HISS run on V_In + 2 H near the a-HfO2/a-In2O3 interface, 0.8 angstroms inside the In2O3 (amorphous) from interface 1 (remark: one site in one model; includes a wider rearrangement of the stack; not checked against measurements) finished: binding energy (positive if bound) relative to 2 free H atoms (Fermi level at the VBM of amorphous In2O3) = 12.03 eV, binding energy (positive if bound) relative to 2 free H atoms (Fermi level at mid-gap of amorphous In2O3) = 9.16 eV
HSE06+D3(BJ) run on complex of one oxygen vacancy and 2 hydrogen atoms near the interface of amorphous Al2O3 on single-layer MoS2, 1.5 angstroms inside the Al2O3 (amorphous) from interface 1 (remark: one site in one model; includes a wider rearrangement of the stack; a lower structure may be missing; the passivant doesn't stay bonded at the defect; an unsure charge correction; not checked against measurements) finished: binding energy (positive if bound) relative to 2 free H atoms (Fermi level at the VBM of monolayer MoS2) = 8.07 eV, binding energy (positive if bound) relative to 2 free H atoms (Fermi level at mid-gap of monolayer MoS2) = 5.95 eV